With DFT-PBEsol, we obtain for LaSnSbO6 (P312) a lowest optical phonon at the zone centre (negative if imaginary) of 124.0 cm⁻¹, a mean electronic relative permittivity of 3.994, a long-wavelength refractive index (mean over directions) of 1.999 and a birefringence (extraordinary less ordinary index) of -0.082.

With WC, we obtain for the (001) surface of Tl2HgSiSe4 (I-42m) (13.4 Å film) (remark: doubtful: it includes the strain energy of another functional's geometry) a surface energy of 0.6 J/m².

Calculations on the point defect La_Ca in CaGa4 (I4/mmm) (1/9 substitution) with BLYP yield a density of states within about 0.4 eV of the Fermi level of 0.246 states/eV per atom.

Calculations on the Fe2HfF8(110) surface (I-42m) (d_slab = 7.0 Å) with DFT-PBEsol yield a surface energy of 0.6 J/m².

With HSE12s+SOC, we obtain for Hf2VC3 (I4/mmm) a calculated band gap of 0.0 eV.

With DFT-PBEsol, we obtain for Rh4CoNi4 (I4/mmm) a lattice constant a of 7.622 Å, a lattice constant c of 3.659 Å, a density of 11.02 g/cm³, a mean distance to the nearest neighbour of 2.476 Å and a shortest distance between two atoms of 2.474 Å.

With DFT-PBEsol, we obtain for Pb substituting for In in Au2CuIn (I-4m2) (1 in 9) a substitution energy of 0.9 eV.

Calculations on the LaAu2In(11-20) surface (P63/mmc) (d_slab = 12.0 Å) with AM05 (remark: doubtful: it includes the strain energy of another functional's geometry) yield a surface energy of 1.1 J/m².

With DFT-PBEsol, we obtain for TiV2 (I4/mmm) an elastic constant C13 of 114.2 GPa, an elastic constant C33 of 249.9 GPa, an elastic constant C44 of 19.18 GPa, a Poisson's ratio (Hill average) of 0.387, a longitudinal speed of sound in a polycrystal of 5.970 km/s and a transverse speed of sound in a polycrystal of 2.563 km/s.

Calculations on a neutral Ge vacancy in YRhAl4Ge2 (R-3m) (32-atom cell, from the pure elements) with DFT-r2SCAN yield a formation energy of 2.3 eV.

Calculations on the point defect Au_Ge in a sheet of GeGaSbSe (1/9 substitution) with DFT-HSE06 yield a largest spin moment on one atom of 0.160 μB.

Calculations on the Ca3Mg4Y2(10-11) surface (P-3m1) (d_slab = 12.9 Å) with DFT-PBEsol yield a density of states within about 0.2 eV of the Fermi level of 1.175 states/eV per atom.

With vdW-DF-cx, we obtain for a (100)-cut slab of Pt5Ag6 (t_film ≈ 9 Å, surface ∥ parent {211}_cubic) a work function of 5.3 eV.

Calculations on the point defect Ga_Zn in Zn2SbNi3O8 (R-3m) (1/4 substitution) with r2SCAN+rVV10 (remark: not the ground state; doubtful: it includes the strain energy of another functional's geometry) yield a substitution energy of -1.1 eV.

Calculations on the (11-20) surface of B2PSb (R3m) (8.6 Å film) with DFT-r2SCAN yield an ionization energy of 5.1 eV.

With PET-MAD-S 1.6 (machine-learned potential), we obtain for the Y2ScRh3(101) surface (P4/mmm) (d_slab = 9.4 Å) a surface energy of 1.8 J/m².